Simulation summary

- Ta7S12 (space group P-31m): r²SCAN+rVV10 (remark: the magnetic order is undecided) total magnetic moment per atom 0.00 μB per atom
- Na2Sc4S5 (space group P-3m1): r²SCAN+rVV10 total magnetic moment per atom 0.00 μB per atom
- Ac2O5Ti (space group P21/c, no. 14): r2SCAN total magnetic moment per atom 0.00 μB per atom
- orthorhombic scandium tungstate: r2SCAN total magnetic moment per atom 0.00 μB per atom
- Ir3KSi3Sr (space group P4/nmm, no. 129): r²SCAN+rVV10 total magnetic moment per atom 0.00 μB per atom
- Cu2FeS3 (space group Pnma, no. 62): r2SCAN total magnetic moment per atom 0.00 μB per atom
- AuB8Fe8 (space group Pmmn, no. 59): r2SCAN (remark: the magnetic order is undecided) total magnetic moment per atom 0.92 μB per atom
- O6TeTl2 (space group P42/mnm, no. 136): PBEsol total magnetic moment per atom 0.00 μB per atom